## GeB2Se4 in I422
HSE06 results
calculated direct band gap: 2.067 eV

## AlP in P4_2/mnm, +1% isotropic strain within the (100) plane
rSCAN results
calculated direct band gap: 2.039 eV
experimental value: unstrained AlP (phase not stated): smallest direct gap = 3.62 eV (77 K)